Within PET-OMat-S (machine-learned potential), NbCoSi (F-43m) is found to have an incompressibility of 204 GPa.
Within DFT (PBEsol), Cs3RbCa4As2Sb2 (I4mm) is found to have an incompressibility of 20 GPa.
Al4SiO8 (C2/m) was studied in MACE-MPA-0 (machine-learned potential), where its incompressibility equals 187 GPa. In experiments on Al4SiO8 (mullite, Pbam), the bulk modulus is 167.5 GPa (single crystal, 298 K, derived from single-crystal elastic constants, resonant ultrasound spectroscopy).
Ti4CuInC2 (P-6m2) was studied in PET-OMAD-S (machine-learned potential) (remark: doubtful: the cell is unstable against strain in DFT), where its incompressibility equals 135 GPa.
Within DFT (PBEsol), CuMn2InTe4 (I-42m) is found to have an incompressibility of 46 GPa.
PbCd5Te3S3 (P1) was studied in DFT (PBEsol), where its incompressibility equals 44 GPa.
Within PET-OMat-S (machine-learned potential), SrIr2In2 (I4/mmm) is found to have an incompressibility of 96 GPa.
Mg2ScNi3 (P4/mmm) was studied in DFT (PBEsol), where its incompressibility equals 101 GPa.